Crystal; Case; Functional; Bader atomic charge of the W atom taking part in the reaction, at the transition state [e]; Bader atomic charge of the S atom taking part in the reaction, at the transition state [e]; Bader atomic charge of the Mo atom taking part in the reaction, at the transition state [e]; Bader atomic charge of the Cl atom taking part in the reaction, at the transition state [e]
bare (110) face of tungsten; "reaction [C2H5S]* + MoCl5 → Cl* + [C2H5S]MoCl4 at a full inhibitor layer of ethanethiol (bound by EtSH → C2H5S* + ½ H2; 6.1 per nm²), in-plane cell area 1.48 nm²"; r2SCAN+rVV10; 0.38; -0.52; 1.60; -0.62